The band of the umbrella of CH3 bonded to Si (2 modes per cell) at the reacting site after the step O-H* + SiMe3(NMe2) → O-SiMe2(NMe2)* + CH4 on amorphous SiO2 surface model (OH coverage = 4.1 nm⁻²) (computational cell 1.5 nm² in area) was studied in DFT-PBEsol (remark: not checked against measurements; one small patch, and a learned potential made the glass; the product may have lower forms), where its infrared intensity (per cell, field normal to the surface) equals 43 km/mol.

The band of the scissor of NH2 bonded to Mo (one mode per cell) at the reacting site after the step N-MoCl4* + NH3 → N-MoCl3(NH2)* + HCl (earlier: MoCl5 binds at N-H and loses Cl as HCl; one surface proton had also moved) on NH2/NH-terminated β-Si3N4(0001) (6.0 NH2 nm⁻², 6.0 NH nm⁻²) (computational cell 1.5 nm² in area) was studied in r²SCAN+rVV10 (remark: not checked against measurements; the product may have lower forms), where its infrared intensity (per cell, field normal to the surface) equals 19 km/mol.

The band of the Si-H stretch of SiH bonded to B and two Si (one mode per cell) at the reacting site after the step BH3(g) + H* → BH2* + H2(g) (at a surface Si atom) on H-covered Si(001)-2×1 (2.4 nm² cell) was studied in r²SCAN+rVV10 (remark: not checked against measurements; this method's intensities are noisy on Si and Ge, and weak ones by twofold or more; the product may have lower forms), where its infrared intensity (per cell, field normal to the surface) equals 9.0 km/mol.

Within DFT-PBEsol, the band of the O-H stretch of hydrogen-bonded OH bonded to two Al (one mode per cell) at the reacting site before the step O-H* + O-HfCl3* → (O)2HfCl2* + HCl (earlier: HfCl4 binds at O-H and loses Cl as HCl) on hydroxyl-covered (0001) face of alpha-Al2O3 with 15.3 bridged OH groups/nm² (computational cell 1.4 nm² in area) (remark: not checked against measurements; rough, from few k-points) is found to have an infrared intensity (per cell, summed over both in-plane directions) of 720 km/mol.